formula	symmetry	case	experiment	method	remark	work function φ [eV]
Mn (manganese)	#225	(111) slab, t_film = 14.0 Å	Mn (I-43m): work function = 4.1 eV (photoelectric)	r2SCAN meta-GGA	doubtful	5.18
Cd2SeTe	#129	(100) slab, t_film = 6.3 Å	-	GGA-PBEsol	-	4.88
TaAsBr	#160	two-dimensional (2D) nanosheet, 4L	-	r2SCAN meta-GGA	doubtful	3.99
delta′-niobium nitride	#194	(10-10) slab, t_film = 10.3 Å	NbN (phase not stated): work function = 3.92 eV	DFT-LDA	-	3.96